First-principles data

crystal & space group & system & method & remark & bulk modulus [GPa] \\
\hline
Cd2Hg2ZnTe5 & I-4m2, no. 119 & - & MACE-MPA-0 (machine-learned potential) & - & 37 \\
potassium hexafluoroantimonate (KSbF6) & R-3, no. 148 & - & SevenNet-l3i5 (machine-learned potential) & - & 14 \\
Sr4PBr5 & C2/m, no. 12 & - & DFT-PBEsol & - & 18 \\
Mg6Cd2Zn4Te3Se9 & Pm, no. 6 & - & PET-OMat-S (machine-learned potential) & - & 43 \\
Sc4RuNi & I422 & at 4 GPa & PET-OMat-S (machine-learned potential) & - & 98 \\
Ta4C3P & R-3m, no. 166 & - & DFT-PBEsol & - & 288 \\
AlSe2 & P1, no. 1 & - & DFT-r2SCAN & - & 23 \\
Mg3Au4Al & I4/mmm, no. 139 & - & DFT-PBEsol & - & 102 \\
Rb2SrZn2S4 & C2/m, no. 12 & keeping the Cs2SrZn2S4 lattice & PET-MAD-S 1.6 (machine-learned potential) & - & 18 \\
NaDySSe & R3m, no. 160 & - & SevenNet-0 (machine-learned potential) & - & 41 \\
ZrTeSe4 & C2/m, no. 12 & - & rev-vdW-DF2 & - & 31 \\
Pb5S2SeTe2 & R-3m, no. 166 & - & PET-MAD-S 1.6 (machine-learned potential) & - & 47 \\
Ta3Al & P4/mmm, no. 123 & - & DFT-r2SCAN & - & 186 \\
InGa2BP4 & R3m, no. 160 & - & DFT-r2SCAN & - & 89 \\
Zr5Fe & C2/m, no. 12 & - & EAM (force field) & - & 109 \\
GdSb2O4Cl & P4/mmm & - & MACE-MPA-0 (machine-learned potential) & - & 80 \\
BaLaMn2S5 & P4/mmm, no. 123 & - & MACE-MPA-0 (machine-learned potential) & - & 57 \\
CoRu2 & Cmcm, no. 63 & keeping the CoNi2 lattice & MACE-MPA-0 (machine-learned potential) & - & 668 \\
IrCo5Al6 & Cmmm, no. 65 & - & DFT-r2SCAN & - & 206 \\
CdHg3Zn4Te8 & P3m1 & - & DFT-r2SCAN & - & 44 \\
Cd2Al2SiGeO8F2 & C2, no. 5 & - & DFT-r2SCAN & - & 141 \\
Co2PtPd & P4/nmm, no. 129 & - & EAM (force field) & - & 203 \\
Ta2Cr3C2N3 & P3m1, no. 156 & - & MACE-MPA-0 (machine-learned potential) & - & 250 \\
ReRu3 & P63/mmc, no. 194 & - & DFT-PBEsol & - & 364 \\
TiCoNi2 & P4/mmm, no. 123 & keeping the TiNi2Pd lattice & DFT-PBEsol & - & 131 \\
InGa2Al3As6 & P3m1 & on the lattice of InGa2Al3P6 & DFT-r2SCAN & - & 112 \\
SrPd2In & P63/mmc, no. 194 & - & SevenNet-l3i5 (machine-learned potential) & - & 50 \\
MgCdHg2S4 & P4mm, no. 99 & - & PET-MAD-S 1.6 (machine-learned potential) & - & 71 \\
ScPtCo2 & P4/mmm & - & DFT-PBEsol & doubtful: it relaxed to a cell whose proportions differ from the given one's by over 8% & 181 \\
Mo3PtNi2 & Cmmm, no. 65 & - & SevenNet-0 (machine-learned potential) & doubtful: it relaxed to a cell whose proportions differ from the given one's by over 8% & 235 \\
Y2CoMnO6 & R-3, no. 148 & - & DFT-PBEsol & - & 209 \\
YSc2AlC & P4/mmm, no. 123 & - & MACE-MPA-0 (machine-learned potential) & - & 91 \\